Calculated properties

| Compound | Space group | Case | Theory | Remark | Result | lab value |
|---|---|---|---|---|---|---|
| BeP<sub>2</sub> | P2<sub>1</sub>/c | - | HSE06 hybrid DFT | - | calculated widest gap in the density of states around E<sub>F</sub> 1.746 eV; calculated energy of the lowest unoccupied state relative to the highest occupied state 1.746 eV | - |
| delafossite CoPdO<sub>2</sub>(11-20) surface | - | 7.0 Å thick film | DFT-LDA | doubtful: it includes the strain energy of another functional's geometry | surface energy γ 2.04 J/m^2 | - |
| Cr<sub>3</sub>Sr<sub>2</sub>As<sub>2</sub>O<sub>2</sub> | C2 | Te-for-As substitution, 1 out of 8 | DFT (PBEsol) | - | substitutional energy 0.51 eV | - |
| CdMgSTe(11-20) surface | R3m | 10.8 Å thick film | r2SCAN meta-GGA | - | VBM depth below vacuum 5.57 eV | - |
| Ir<sub>10</sub>NbZr | C2/m | - | r2SCAN meta-GGA | - | formation energy from the elements -0.44 eV/atom | - |
| GaAlNi<sub>10</sub>As<sub>2</sub> | I4/mmm | - | HSE06 hybrid DFT | doubtful: it includes the strain energy of another functional's geometry | E<sub>mix</sub> (ref. Ni<sub>5</sub>GaAs and Ni<sub>5</sub>AlAs, both P4/mmm) 0.669 meV/atom | - |
| PdYBC(100) surface | P4/nmm | 5.6 Å thick film | DFT (PBEsol) | - | surface energy γ 2.06 J/m^2 | - |
| CuMn<sub>2</sub>As<sub>2</sub>O<sub>8</sub>(001) surface | P-1 | 18.5 Å thick film | r2SCAN meta-GGA | - | VBM depth below vacuum 5.75 eV | - |
| Mo<sub>2</sub>TiWSe<sub>7</sub>S | P1 | two widely spaced dopants | HSE06+D3(BJ) | doubtful: it includes the strain energy of another functional's geometry | energy change ΔE on forming the pair from isolated defects 0.155 eV | - |
| Mg4ZrAg5 | P4/mmm | (110) surface, 6.8 Å film | r2SCAN meta-GGA | - | electron work function 3.92 eV | - |
| In<sub>4</sub>Ti<sub>5</sub> | - | thin film exposing the (110) face, roughly 7 angstroms thick | DFT (PBEsol) | - | density of states within about 0.2 eV of the Fermi energy 1.341 states/eV per atom | - |
| AlAg<sub>3</sub>Au<sub>4</sub> | P4/mmm | neutral Au monovacancy (13-fold site), 32-site supercell | r2SCAN meta-GGA | - | average displacement of first-nearest-neighbor atoms away from the defect site -0.056 Å; largest host-atom relaxation distance 0.146 Å | - |
| Zr<sub>2</sub>HfCo<sub>6</sub>Si<sub>6</sub> | I4/mmm | Ni-for-Co substitution (site 2 of 2), 8.33% Ni doping | r2SCAN meta-GGA | - | density of states within about 0.4 eV of the Fermi energy 0.477 states/eV per atom; spin polarization near the Fermi level 1.18 %; total magnetization of the cell 0.819 Bohr magnetons; highest spin magnetic moment among all atomic sites 0.474 Bohr magnetons | - |
| Ni<sub>4</sub>CaO<sub>8</sub> | R-3m | Ag-for-Ni substitution (site 1 of 2), 1 out of 8 | DFT (PBEsol) | - | density of states within about 0.4 eV of the Fermi energy 0.534 states/eV per atom; spin polarization near the Fermi level 30.04 %; total magnetization of the cell 2.76 Bohr magnetons; highest spin magnetic moment among all atomic sites 1.129 Bohr magnetons | - |
| InGaSe2 | P3m1 | sheet, 2 layers | r²SCAN+D3(BJ) | - | average nearest-neighbor distance 2.555 Å; thickness d from the bottommost to the topmost atom 13.34 Å; average layer-to-layer distance 8.157 Å | - |
| hexagonal MoSi<sub>2</sub> | - | - | HSE06 hybrid DFT | - | lowest photon energy hν with α ≥ 10 μm⁻¹ 1.683 eV; reflectance at 589 nm 53.34 %; RI at 589 nm 6.087; extinction coefficient k at 589 nm 1.397; RI at 193 nm 3.095; extinction coefficient k at 193 nm 3.788 | MoSi2 (C11b, I4/mmm): refractive index = 5.212 (single crystal, at 1239.8 nm, along c, ellipsometry) |
| CeSb | Fm-3m | (110) surface, 11.1 Å film | HISS | doubtful: it includes the strain energy of another functional's geometry | surface energy γ 1.08 J/m^2 | - |
| RuCoNiSi<sub>2</sub> | Pmma | - | DFT (PBEsol) | - | density of states within about 0.4 eV of the Fermi energy 0.603 states/eV per atom | - |
| HfGeN<sub>2</sub>O(010) surface | Cc | 9.3 Å thick film | r2SCAN meta-GGA | doubtful: the cells may differ in a second way, such as a distortion that only some of them made, so their differences needn't come from the stated change | surface energy γ 1.54 J/m^2 | - |
| Sn<sub>3</sub>Au<sub>2</sub>(10-11) surface | R-3c | 11.7 Å thick film | TM | - | density of states within about 0.2 eV of the Fermi energy 0.466 states/eV per atom | - |
| Zn<sub>2</sub>Cd<sub>2</sub>MgO<sub>5</sub> | I-4m2 | Al-for-Zn substitution, 1 out of 10 | r2SCAN meta-GGA | - | calculated widest gap in the density of states around E<sub>F</sub> 0.975 eV; calculated energy of the lowest unoccupied state relative to the highest occupied state 0.000 eV | - |
| NbCaB<sub>4</sub> | - | thin film exposing the (11-20) face, roughly 8 angstroms thick | DFT (PBEsol) | - | lattice constant a 5.362 Å; lattice constant b 7.412 Å; average nearest-neighbor distance 1.993 Å; thickness d from the bottommost to the topmost atom 7.162 Å | - |
| Pd<sub>2</sub>SrSb(100) surface | Pnma | 11.6 Å thick film | DFT-LDA | - | density of states within about 0.2 eV of the Fermi energy 0.559 states/eV per atom | - |
| Zr<sub>4</sub>C<sub>3</sub>P(11-20) surface | R-3m | 8.4 Å thick film | HSE06 hybrid DFT | - | electron work function 3.72 eV | - |